First-principles data

Within r2SCAN with spin–orbit coupling, hexagonal Mn1 Sc1 Si1 in P-62m, #189 is found to have an orbital moments (spins along [0.44 1 0], Sc) of -0.002 μB, an orbital moments (spins along [0.44 1 0], Mn) of 0.014 μB, an orbital moments (spins along c, Sc) of -0.001 μB and an orbital moments (spins along c, Mn) of 0.010 μB.
An Yᵢ center in A-type Y₂O₃ was studied in r2SCAN with HSE06 band edges, where its transition level below conduction band (0/-1) equals 0.18 eV.
The Mössbauer hyperfine parameters of 193Ir in orthorhombic Ir1 Mg1 Pt2 in Cmmm, #65 was studied in r²SCAN, where its quadrupole splitting (Ir) equals 1.76 mm/s, its field gradient Vzz (Ir) equals 11.3 ×10²¹ V/m² and its field gradient's asymmetry (Ir) equals 0.16.
orthorhombic Ba4 O1 P2 in Cmce, #64 was studied in r2SCAN with spin–orbit coupling (remark: The undoped crystal's own electrons and holes change the coefficient by 10 μV/K or more up to 10¹⁸ per cm³ at 900 K, and the second set's often at heavier doping and lower temperature too. Those values hang on the gap, and on giving electrons and holes the same relaxation time. r2SCAN usually makes a gap too narrow. HSE06 gives these bands a gap of 1.58 eV), where its undoped Seebeck coefficient (a, 600 K) equals -684 μV/K, its undoped Seebeck coefficient (b, 900 K) equals -42 μV/K and its undoped Seebeck coefficient (c, 600 K) equals -588 μV/K.
tetragonal Ag1 Au1 Hf1 Ti1 in P4mm, #99 was studied in r²SCAN, where its field gradient Vzz (Au) equals -18.7 ×10²¹ V/m² and its field gradient's asymmetry (Au) equals 0.00.
trigonal Br6 Sn1 Tl1 V1 in P312, #149 was studied in r2SCAN with spin–orbit coupling, where its orbital moments (spins along c, Br) equals 0.007 μB and its orbital moments (spins along [1 −1 0], Br) equals 0.006 μB.
Within r2SCAN+U shifted to the HSE06 gap, orthorhombic Mn1 O6 Pt3 in Cmmm, #65 is found to have a direct absorption at 589 nm of 8.1 per μm.
Within r2SCAN with spin–orbit coupling, monoclinic B1 Cr1 Ni1 in C2/m, #12 is found to have an orbital moments (spins along [0.51 0 1], Cr) of -0.002 μB, an orbital moments (spins along [0.51 0 1], Ni) of 0.007 μB and an orbital moments (spins along b, Cr) of -0.004 μB.
Within r2SCAN with HSE06 band edges, a Mo_V center in monoclinic Ba1 O8 Te1 V2 in P2₁/c, #14 (Wyckoff site 4e at 0.49, 0.16, 0.41, growth conditions giving the lowest defect formation energy) is found to have a formation energy with Fermi level in mid gap of 0.46 eV.
Within HSE06 with spin–orbit coupling, holes in monoclinic H1 O8 Rb3 Se2 in C2/c, #15 (remark: The holes are so heavy that they may hop rather than move in bands, which the calculation assumes) is found to have a highest power factor over relaxation time (300 K) of 5.7 ×10¹⁰ W/(m K² s), a highest power factor over relaxation time (600 K) of 6.8 ×10¹⁰ W/(m K² s) and a highest power factor over relaxation time (900 K) of 6.3 ×10¹⁰ W/(m K² s).
Within r2SCAN+rVV10, the Sr-ended SrVO₃ (001)/Cu₃Au (111) interface is found to have a spacing of 3.07 Å.
Within GW (G₀W₀@r2SCAN), monoclinic Ag3 As2 O8 Sc1 in C2/m, #12 is found to have a calculated least direct gap of 3.66 eV, a quasiparticle weight at valence top of 0.76, a quasiparticle weight at conduction bottom of 0.82, a calculated band gap with spin-orbit coupling of 3.40 eV and a calculated least direct gap with spin-orbit coupling of 3.62 eV.